{"compound": "KU2Se6", "space_group": "Immm", "method": "DFT-PBE", "D_calc [g/cm³]": 6.61, "energy relative to the most stable decomposition products [meV/atom]": -29, "cohesive energy of the solid [eV per atom]": 4.32, "density of states at the Fermi level [per eV per atom]": 1.21}
{"compound": "BaAuGe3", "space_group": "I4mm", "method": "DFT-PBE", "D_calc [g/cm³]": 7.86, "energy relative to the most stable decomposition products [meV/atom]": -29, "cohesive energy of the solid [eV per atom]": 3.69, "density of states at the Fermi level [per eV per atom]": 0.25}